With PBEsol, we obtain for orthorhombic intermetallic V5Ru6Zn [No. 65] a density of electronic states g(E) within roughly 0.4 eV on either side of the Fermi level of 1.061 states/eV per atom, a Hill shear modulus of 106.8 GPa, an E_VRH of 283.2 GPa, a Poisson's ratio ν_H in the Hill approximation of 0.325, a longitudinal sound speed in the polycrystalline material of 6.483 km s⁻¹ and a v_t (polycrystal) of 3.300 km s⁻¹.
Calculations on plutonium-site tantalum (TaPu) in rhombohedral strontium plutonium oxide (SrPuO4) [No. 166] (25% Ta doping) with SOGGA (remark: doubtful) yield a density of electronic states g(E) within roughly 0.4 eV on either side of the Fermi level of 0.430 states/eV per atom and a near-E_F spin polarization of 99.47 %.